DFT results

[LDA] Pb₆SeS₂Br₆ (space group C2/m, #12) (remark: doubtful: it includes the strain energy of another functional's geometry): formation energy per atom = -0.91 eV atom⁻¹
[r2SCAN] intermetallic Sc₆FeCoAg₄ (space group Amm2, #38): formation energy per atom = -0.19 eV atom⁻¹
[vdW-DF-cx] Co2InSn2Pb (space group Cmmm) (remark: doubtful: it includes the strain energy of another functional's geometry): formation energy per atom = 0.08 eV atom⁻¹
[HSE06] lanthanum cobalt germanide (LaCoGe₃) (space group I4mm, #107) (remark: doubtful: it includes the strain energy of another functional's geometry): formation energy per atom = -0.53 eV atom⁻¹
[r2SCAN] ordered SrAs₂.₅P₀.₅ (space group Cm, #8): formation energy per atom = -0.74 eV atom⁻¹
[r2SCAN+D3(BJ)+SOC] zinc antimonide (ZnSb₂) (space group P2₁/c, #14) (remark: doubtful: it includes the strain energy of another functional's geometry): formation energy per atom = -0.04 eV atom⁻¹
[r2SCAN] intermetallic Nb₃FeNi (space group Fmmm, #69): formation energy per atom = 0.14 eV atom⁻¹
[r2SCAN+D3(BJ)-ATM] vanadium niobium oxide (VNbO₄) (space group I4₁/a, #88): formation energy per atom = -2.75 eV atom⁻¹